Simulation summary

Crystal, Symmetry, Case, Theory, Remark, Result
2H-MoS2, P63/mmc, "interstitial Ru, with the pure elements as reservoirs", HSE, a lower state may be missing; a hybrid suits this metal reservoir poorly; not checked against measurements, midgap formation energy 2.63 eV; thermodynamically stable charge state at EF = E_VBM + Eg/2 0.00 e; formation energy at the VBM for charge state +2 1.59 eV; formation energy at the VBM for charge state 0 2.63 eV; formation energy at the VBM for charge state -1 3.50 eV; formation energy at the VBM for charge state -2 4.78 eV
anatase O₂Ti, -, "interstitial Ar atom, with the pure elements as reservoirs", rev-vdW-DF2 with HSE06 band edges, a lower state may be missing; the guest may have taken a host atom's site; not checked against measurements, midgap formation energy 4.94 eV; thermodynamically stable charge state at EF = E_VBM + Eg/2 2 e
B-Nb₂O₅, -, "F substitutional on O, on the 8f site with 2 Nb neighbours at a mean 1.94 Å, with the pure elements as reservoirs", rev-vdW-DF2 with HSE06 band edges, not checked against measurements, midgap formation energy -1.67 eV; thermodynamically stable charge state at EF = E_VBM + Eg/2 1 e
polar orthorhombic O₂Zr, -, "Ni substitutional on Zr, in the growth that favours it most, with chemical potentials relative to the elements of -1.31 eV for Ni and -8.99 eV for Zr", r2SCAN with HSE06 band edges, not checked against measurements, midgap formation energy 0.62 eV